Crystal; Case; Method; Remark; d_avg of the bonds involved in the stretching mode [angstrom]
2×1-reconstructed (100) face of silicon with each row consisting of identically oriented OH–Si–Si–H dimers; band of the O-H stretch of OH bonded to Hf and Si (one mode per cell) at the reacting site after the step O-H* + HfCl4 → O-HfCl3* + HCl, slab model with a cell area of 1.2 nm²; PBEsol; the product may have lower forms; 0.986
(001) face of germanium (2×1 structure, rest of the surface covered with H); band of the symmetric Ge-H stretch of GeH3 bonded to Ge (one mode per cell) at the reacting site before the step GeH3* → GeH* + H2(g) (at the two atoms of one dimer (Ge-GeH3 and Ge-H)), slab model with a cell area of 2.6 nm²; rev-vdW-DF2; -; 1.542
amorphous SiO2 with 4.1 OH per nm²; "band of the antisymmetric C-H stretch of CH3 bonded to N (the lower in wavenumber of 2 such; 3 modes per cell) at the reacting site before the step O-H* + O-Hf(NEtMe)3* → (O)2Hf(NEtMe)2* + HNEtMe (earlier: Hf(NEtMe)4 binds at O-H and loses NEtMe as HNEtMe), 1.5 nm² cell"; PBEsol; one small patch, and a learned potential made the glass; 1.110
hydroxylated α-Al2O3(0001), with 15.3 bridging OH per nm²; "band of the Mo-O stretch of O bonded to two Al and Mo (mixed with the skeletal bend at Al bonded to six O; one mode per cell) at the reacting site after the step O-H* + MoOCl4 → O-MoOCl3* + HCl, 1.4 nm² cell"; PBEsol; the product may have lower forms; 1.879
β-phase Si3N4 (0001) surface with areal densities of 6.0 NH2/nm² and 6.0 NH/nm²; "band of the antisymmetric C-H stretch of CH3 bonded to N (the 3rd highest in wavenumber of 3 such; 4 modes per cell) at the reacting site after the step N-H* + HfCp(NMe2)3 → N-Hf(C5H5)(NMe2)2* + HNMe2, slab model with a cell area of 1.5 nm²"; rev-vdW-DF2; the product may have lower forms; 1.111
hydroxylated monoclinic HfO2(-111), with 2.3 terminal OH and 2.3 bridging OH per nm²; band of the Hf-O stretch of OH bonded to Hf (one mode per cell) at the reacting site before the step O-H* + MoO2Cl2 → O-MoO2Cl* + HCl, 1.3 nm² cell; PBEsol; -; 2.049